We ran SevenNet-0+D3(BJ) (machine-learned potential) on Sr<sub>3</sub>Ca<sub>3</sub>GeO<sub>8</sub> [C2/m, #12] and found that its atomic volume is 15.4 Å^3/atom. We ran DFT (PBEsol) on BeAu2SiS4 [I-4] and found that its atomic volume is 18.3 Å^3/atom. We ran DFT (r2SCAN) on GdScO<sub>2</sub> [R-3m, #166] and found that its atomic volume is 17.4 Å^3/atom. When TaIrPtZn [I-4m2, #119] is calculated with hybrid DFT (HSE06), the atomic volume is 14.9 Å^3/atom. When Sr<sub>4</sub>SbAs [Cmcm, #63] is calculated with DFT (PBEsol), the atomic volume is 33.9 Å^3/atom. We ran HSE06+D3 on ZnAsS<sub>3</sub> [C2/m, #12] (+1.5% (001) biaxial strain) and found that its atomic volume is 21.6 Å^3/atom. When Sn<sub>2</sub>SSe<sub>3</sub> [C2, #5] is calculated with PET-OMat-S (machine-learned potential), the atomic volume is 33.5 Å^3/atom. When CaMnF<sub>6</sub> [R-3, #148] (-1.5% axial strain in the [0001] direction) is calculated with DFT (r2SCAN), the atomic volume is 13.9 Å^3/atom.